Formula & Symmetry & Case & Theory & Remark & Result \\
\hline
half-Heusler CoNbSb & - & - & MACE-MPA-0 (machine-learned potential) & - & atomic volume 17.5 Å^3/atom \\
In2Ga3P4As & R3m & - & r2SCAN+D4 & - & theoretical Eg^dir 0.648 eV \\
InSnSb & P3m1 & -1.5% uniaxial strain along [0001] & HSEsol+SOC & - & electronic density of states near the Fermi level (within about 0.2 eV) 0.306 states/eV per atom; ΔE vs. the undeformed cell 0.910 meV per atom; axial stress under uniaxial loading (tensile positive) -0.556 GPa \\
LaZn2Ge2 & P-3m1 & - & MACE-MPA-0 (machine-learned potential) & doubtful: the cell is unstable against strain in DFT & elastic stiffness coefficient c11 108.2 GPa; elastic stiffness coefficient c12 33.82 GPa; elastic stiffness coefficient c13 34.98 GPa; elastic stiffness coefficient c33 114.0 GPa; elastic stiffness coefficient c44 -4.85 GPa \\
ScAl2N3 & I-4m2 & -2.25% strain along [100], no Poisson relaxation & DFT-PBEsol & - & ΔE vs. the undeformed cell 6.492 meV per atom; axial stress under uniaxial loading (tensile positive) -7.843 GPa \\
1T-HfS2 & P-3m1 & +3% uniaxial strain along [1-100], other dimensions held & GW (G0W0 from HSE06) & - & theoretical Eg^dir 3.111 eV \\
Rb2ThAu2Se4 & C2/m & - & DFT-PBEsol & - & formation energy per atom -1.04 eV atom⁻¹ \\
Sc3As2S & P-3m1 & +2.4% biaxial strain in the (0001) plane & MS0 & - & theoretical bandgap 0.00 eV \\
MgSc2Hf & Cmmm & - & BEEF-vdW & - & electronic density of states near the Fermi level (within about 0.4 eV) 1.117 states/eV per atom \\
ZrV2N3 & P4/mmm & - & DFT-PBEsol & - & bulk modulus 272 GPa \\
InGaAl4N3P3 & Cm & - & MN15-L & - & theoretical bandgap 0.76 eV \\
InGa2Si & Pmmm & - & optB88-vdW & doubtful: the k-mesh, or the interpolation on it, may be too coarse & electronic density of states near the Fermi level (within about 0.2 eV) 0.439 states/eV per atom; avg. Fermi velocity vF 9.102 10⁵ m/s \\
RbYS2 & R-3m & at a pressure of 1 GPa & PET-OMAD-S (machine-learned potential) & - & isotropic average of the lattice thermal conductivity tensor at room temperature 4.779 W/(m·K); lattice contribution to the thermal conductivity normal to the c axis at room temperature 5.363 W/(m·K); lattice contribution to the c-axis thermal conductivity at room temperature 3.612 W/(m·K); isotopically pure lattice thermal conductivity κ_pure at room temperature, averaged over x, y and z 4.828 W/(m·K) \\
Nb4CN3 & Pmm2 & - & MACE-MPA-0 (machine-learned potential) & - & formation energy per atom -0.84 eV atom⁻¹ \\
Zn7S6Te & Imm2 & - & DFT-PBEsol & - & harmonic average of the effective mass of holes over crystal directions 0.354 m_e; G_VRH 32.73 GPa; Hill Young's modulus EH 85.41 GPa; maximum zone-centre vibrational frequency of the computational cell 332.6 cm⁻¹; Poisson's ratio νH in the Hill approximation 0.305; polycrystalline longitudinal elastic wave velocity vl 5.066 km/s \\
ordered Mg0.75Hg0.25Te & P-43m & at a pressure of 4 GPa & TASK & - & theoretical Eg^dir 2.088 eV \\